Simulation summary

Formula & Space group & System & Theory & Remark & ω$_{max}$(Γ) [1/cm] \\
\hline
monoclinic CsSnF$_{2}$Br & Cm, #8 & ε = +1.5% along [010], all other strain components zero & DFT-PBEsol & without LO-TO splitting & 394 \\
orthorhombic Sc$_{2}$AlN$_{3}$ & Pmmm, #47 & - & DFT-PBEsol & without LO-TO splitting & 730 \\
trigonal ScSnIO$_{6}$ & P312, #149 & (0001) biaxial strain, ε = +1.2% & DFT-r2SCAN & without LO-TO splitting & 641 \\
LuTaSe4 & P2/c & -1% uniaxial strain along [010] & PET-OMat-S (machine-learned potential) & without LO-TO splitting & 258 \\
hexagonal InCu & P6$_{3}$/mmc, #194 & - & SOGGA & without LO-TO splitting & 257 \\
tetragonal Cs$_{3}$Ag$_{2}$Cl$_{2}$Br$_{3}$ & I4/mmm, #139 & [110] axis strained uniaxially by +1% & DFT-r2SCAN & without LO-TO splitting & 194 \\
hexagonal KTlO$_{2}$ & P6$_{3}$/mmc, #194 & - & DFT-PBEsol & without LO-TO splitting & 425 \\
cubic NiCu & Pm-3m, #221 & - & PET-OMat-S (machine-learned potential) & without LO-TO splitting & 265 \\